DFT results

compound, symmetry, case, method, remark, result
Y4Zn4AlPb intermetallic, #83, -, HSE06, doubtful: it includes the strain energy of another functional's geometry, E_f -0.5 eV atom⁻¹
TiFeO4, I-4m2, "Os substituting for Fe, 1 in 5", mBEEF, doubtful: it includes the strain energy of another functional's geometry, substitution energy E_sub 0.0 eV